DFT results

| formula | space group | case | method | remark | electron effective mass m* [m₀] |
|---|---|---|---|---|---|
| ScSbSeTe2 | - | sheet | GLLB-SC | - | 0.31 |
| ZrGeSi4N8 | Pm, No. 6 | - | GGA-PBE | - | 0.73 |
| SnPbO2 | Cmc21, No. 36 | pressurized to 4.5 GPa | r²SCAN+rVV10 | - | 0.26 |
| Pb5CdSe6 | C2/m | - | WC | doubtful | 0.17 |
| MoWTe4 | P-6m2, No. 187 | - | LDA | - | 0.46 |
| Ti2SnCaO6 | Pmm2, No. 25 | - | GGA-PBEsol | doubtful | 1.05 |
| CsIF2 | R-3m, No. 166 | - | GGA-PBE | - | 0.99 |
| NbSe2Br2 | C2/m, No. 12 | under biaxial strain of +2.4% in the (001) plane | PBE+D3(BJ) | - | 0.56 |
| alpha-alane (aluminum hydride) | - | -1% strain applied along the [0001] axis | LDA | - | 0.31 |
| Mg2ZnO3 | P-3m1 | +0.8% uniaxial strain along [0001] | r²SCAN | - | 0.33 |
| TiCa2SiO6 | P4/mmm, No. 123 | +1% uniaxial deformation along [110], cell otherwise fixed | GGA-PBE | - | 0.55 |
| GaBiO4 | P3121 | - | GGA-PBE | - | 0.40 |